DFT results

At the r²SCAN+U level, Rb4SrMn3F12 [Im-3m] shows a field gradient Vzz (Rb) of 3.01 ×10²¹ V/m², a field gradient's asymmetry (Rb) of 0.00, a quadrupole coupling size (Rb) of 9.71 MHz, a highest NQR line (Rb) of 4.85 MHz, a field gradient Vzz (Sr) of 0.00 ×10²¹ V/m² and a field gradient Vzz (Mn) of -3.92 ×10²¹ V/m².